We ran PBEsol on the band of the N-C stretch of CH3 bonded to N (mixed with the C-C stretch of CH3 bonded to C; 2 modes per cell) at the reacting site after the step Si-H* + Hf(NEtMe)4 → Si-Hf(NEtMe)3* + HNEtMe on Si(100)-(2×1), with one H on each dimer atom (1.2 nm² cell) (remark: the product may have lower forms) and found that its intensity-weighted average harmonic wavenumber is 974 1/cm.

We ran rev-vdW-DF2 on the band of the symmetric Al-O stretch of O bonded to two Al and Hf (mixed with the Hf-O stretch of O bonded to two Al and Hf; skeletal bend at Al bonded to six O; one mode per cell) at the reacting site after the step O-H* + Hf(OMe)4 → O-Hf(OMe)3* + MeOH on hydroxylated α-Al2O3(0001), with 15.3 bridging OH per nm² (1.4 nm² cell) (remark: such values missed their lab check in r2SCAN+rVV10; the product may have lower forms; less sure, as it couples to atoms that were held) and found that its harmonic wavenumber is 749 1/cm.

When the band of the Si-O stretch of O bonded to Hf and Si (mixed with the Hf-O stretch of O bonded to Hf and Si; one mode per cell) at the reacting site after the step O-H* + HfBr4 → O-HfBr3* + HBr on alpha-cristobalite SiO2 (101) surface carrying 4.9 × 10¹⁴ single silanols/cm² (A_cell = 1.6 nm²) is calculated with r2SCAN+rVV10 (remark: such values missed their lab check in r2SCAN+rVV10; the product may have lower forms), the harmonic wavenumber is 1025 1/cm and the harmonic vibrational frequency upon H-to-D isotopic substitution is 1026 1/cm.

We ran HSE06 at r2SCAN's lattice on a H–Hf defect pair (H_i–Hf_Zr) in m-ZrO2 (charge -1, C1 symmetry, local vibrational mode: the 3rd highest of 3) and found that its harmonic wavenumber is 965 1/cm.

We ran rev-vdW-DF2 on the band of the antisymmetric N-H stretch of NH2 bonded to Si (one mode per cell) at the reacting site before the step N-MoF5* + N2H4 → N-MoF4(NHNH2)* + HF (earlier: MoF6 binds at N-H and loses F as HF; one surface proton had also moved) on NH2/NH-terminated β-Si3N4(0001) (6.0 NH2 nm⁻², 6.0 NH nm⁻²) (A_cell = 1.5 nm²) (remark: such values missed their lab check in r2SCAN+rVV10) and found that its harmonic wavenumber is 3485 1/cm.

When the band of the bend of NH bonded to three Al (the 2nd highest in wavenumber of 4 such; one mode per cell) at the reacting site after the step N-H* + SiMe3(NMe2) → N-SiMe3* + HNMe2 on (10-10) face of AlN whose topmost Al atoms each carry one NH2 and whose topmost N atoms each carry one H (A_cell = 0.9 nm²) is calculated with rev-vdW-DF2 (remark: the product may have lower forms), the harmonic wavenumber is 965 1/cm.

When the band of the antisymmetric deformation of CH3 bonded to N (4 modes per cell) at the reacting site after the step O-H* + SiMe2(NMe2)2 → O-SiMe2(NMe2)* + HNMe2 on hydroxylated (-111) face of monoclinic-phase HfO2 with singly coordinated OH at 2.3 nm⁻² and bridging OH at 2.3 nm⁻² (A_cell = 1.3 nm²) is calculated with rev-vdW-DF2 (remark: such values missed their lab check in r2SCAN+rVV10; the product may have lower forms), the intensity-weighted average harmonic wavenumber is 1448 1/cm.

When the band of the antisymmetric Si-Cl stretch of Cl bonded to Si (one mode per cell) at the reacting site after the step SiH2Cl2(g) → SiHCl2* + H* (at two bonded surface atoms (bare Ge and bare Ge)) on H/Ge(110) (H-capped everywhere but the reacting site) (A_cell = 1.4 nm²) is calculated with rev-vdW-DF2 (remark: the product may have lower forms), the harmonic wavenumber is 530 1/cm.

When a H–B defect pair (H_i–B_Si) in sinoite (Si2N2O) (charge 0, C1 symmetry, local vibrational mode: the highest of 2, mainly a stretch of O-H) is calculated with r2SCAN, the harmonic wavenumber is 3796 1/cm, the harmonic frequency with the defect's H replaced by D is 2764 1/cm and the harmonic vibrational frequency with ¹⁸O substituted for ¹⁶O at an O site 0.96 Å from the defect H atom is 3784 1/cm.